First-principles data

With r²SCAN+rVV10, we obtain for In2TeS5 (space group P-3m1) a ρ_calc of 3.84 g cm⁻³, an energy above the lowest-energy combination of other phases of 206 meV/atom, an E_coh of 3.17 eV/atom and a density of states at the Fermi energy of 0.13 per eV per atom.

With r2SCAN, we obtain for PdFe3 (space group Pm-3n) a ρ_calc of 8.71 g cm⁻³, an energy above the lowest-energy combination of other phases of 64 meV/atom, an E_coh of 4.53 eV/atom and a density of states at the Fermi energy of 0.60 per eV per atom.